Computed values

* HfZr₅GaBi₂ (Amm2, #38): rev-vdW-DF2 (remark: doubtful: it includes the strain energy of another functional's geometry) mixing enthalpy with respect to P-62m Hf₆GaBi₂ and P-62m Zr₆GaBi₂ -16.76 meV atom⁻¹